Calculated properties

MgIn$_{2}$SiO$_{6}$ [R-3]
functional: WC
volume: 10.3 Å³ per atom

Ba2SeH2 [P-3m1], at 4 GPa
functional: PBEsol
volume: 23.8 Å³ per atom